Crystal & Functional & Remark & Log10 of the forward rate constant in s⁻¹ (200 °C) & Log10 of the forward rate constant in s⁻¹ (300 °C) & Log10 of the forward rate constant in s⁻¹ (400 °C) \\
\hline
decomposition step of surface-bound cyclic CH₂CH₂CH₂CH₂CH₂CH₂CH₂CH₂ to cyclic CH₂CH₂CH₂CH₂CH₂CH₂CH₂CH plus adsorbed H on Ru(0001) & harmonic transition-state theory on RPBE//rev-vdW-DF2 & the reactant is unbound in this method, so this means little & 4.0 & 5.5 & 6.6 \\